Calculated properties

Task: estimate the r2SCAN+rVV10 result for MgIrLiZn (F222) (remark: doubtful: it includes the strain energy of another functional's geometry).
Answer: excess enthalpy over a mechanical mixture of I4/mmm MgIrZn₂ and I4/mmm MgIrLi₂ -46.45 meV per atom